Computed values

We ran r²SCAN ΔSCF on r²SCAN+rVV10 geometries on an O atom (in a molecule with no bond to the surface; bonded to C; accepting 2 H bonds from O) of intact adsorbed acetylacetone (enol) on SiO₂(101) (α-cristobalite, single SiOH: 4.9 nm⁻²) (θ = 0.61 nm⁻²) (remark: its lab check passed, but had no case like this) and found that its O 1s XPS binding energy referred to the vacuum level of the surface before adsorption and calibrated to a single measured peak is 537.83 eV, its O 1s chemical shift referenced to the substrate's own O 1s line is -0.14 eV, its initial-state contribution to the substrate-referenced oxygen 1s binding-energy shift is 0.35 eV and its screening component of the substrate-referenced oxygen 1s binding-energy shift is -0.49 eV.
When a surface O atom (bonded to 2 Hf, and to C of the adsorbate; 0.6 Å below the adsorbate-free surface's top heavy atom) beside intact adsorbed hexafluorobutadiene on OH-terminated m-HfO₂(1̄11) (terminal OH: 2.3 nm⁻², bridging OH: 2.3 nm⁻²) (θ = 0.76 nm⁻²) is calculated with r²SCAN ΔSCF on r²SCAN+rVV10 geometries (remark: its lab check passed, but had no case like this; a bond of the surface opens), the O 1s XPS binding energy referred to the vacuum level of the surface before adsorption and calibrated to a single measured peak is 536.94 eV, the O 1s chemical shift referenced to the substrate's own O 1s line is 1.74 eV, the initial-state contribution to the substrate-referenced oxygen 1s binding-energy shift is 0.81 eV and the screening component of the substrate-referenced oxygen 1s binding-energy shift is 0.93 eV.
We ran PBEsol ΔSCF on r²SCAN+rVV10 geometries on a surface O atom (bonded to Ga and 2 Zn; accepting an H bond from O; 2.9 Å below the adsorbate-free surface's top heavy atom) beside intact adsorbed SiMe2(NMe2)2 on InGaZnO₄ (amorphous, 6.9 surface OH per nm²) (θ = 0.86 nm⁻²) (remark: its lab check passed, but had no case like this; one small patch, and a learned potential made the glass; the surface is metastable, as it has a lower form; a bond of the surface opens) and found that its O 1s XPS binding energy referred to the vacuum level of the surface before adsorption and calibrated to a single measured peak is 535.20 eV and its O 1s chemical shift referenced to the substrate's own O 1s line is 0.56 eV.
When a surface O atom (bonded to H and 2 Al, and to Hf of the adsorbate; donating 2 H bonds to O; level with the adsorbate-free surface's top heavy atom; one of 3 alike) beside intact adsorbed HfCl4 on hydroxylated α-Al₂O₃(0001) termination with 15.3 μ-OH/nm² (θ = 0.73 nm⁻²) is calculated with PBEsol ΔSCF on r²SCAN+rVV10 geometries (remark: its lab check passed, but had no case like this), the O 1s XPS binding energy referred to the vacuum level of the surface before adsorption and calibrated to a single measured peak is 536.12 eV and the O 1s chemical shift referenced to the substrate's own O 1s line is 1.78 eV.
When an O atom (bonded to Ru) of intact adsorbed RuO4 on bare Mo(110) (coverage 0.89 per nm²) is calculated with RPBE ΔSCF on r²SCAN+rVV10 geometries (remark: its lab check passed, but had no case like this; partly dissociated, with a bond stretched by over 18%; at best metastable, as a reacted form is lower; a charge-transfer final state, so the main line may lie higher), the O 1s binding energy (referenced to the Fermi level, calibrated to one measured line) is 530.03 eV.
When an O atom (in C5H11O2; bonded to C, and to Si of the surface) of reacted tBuCOOH (turned into C5H11O2 (with H from the slab, on Si)) on Si₀.₅Ge₀.₅(100)(2×1) surface with one hydrogen atom bonded to each end of every dimer (θ = 0.82 nm⁻²) is calculated with PBEsol ΔSCF on r²SCAN+rVV10 geometries (remark: one random arrangement of the alloy; other products may be lower), the O 1s XPS binding energy referred to the vacuum level of the surface before adsorption and calibrated to a single measured peak is 536.31 eV.
When an O atom (in C4O4W; bonded to C; O-C 1.15 Å; one of 3 alike) of reacted W(CO)6 (split into C4O4W (on Ir and O) and 2 × CO (on Ir)) on Ir(111) surface with a 1/4 ML (2×2) oxygen overlayer in fcc hollow sites (θ = 0.98 nm⁻²) is calculated with r²SCAN ΔSCF on r²SCAN+rVV10 geometries (remark: its lab check passed, but had no case like this; other products may be lower), the O 1s binding energy (referenced to the Fermi level, calibrated to one measured line) is 531.74 eV.
We ran RPBE ΔSCF on r²SCAN+rVV10 geometries on an O atom (bonded to C) of gaseous acetaldehyde (MeCHO) (isolated molecular species) and found that its EB(O 1s) (E_vac = 0, calibrated to one experimental line) is 538.43 eV and its O 1s core-level shift with respect to O bound to 2 H atoms in gaseous H₂O is -1.47 eV.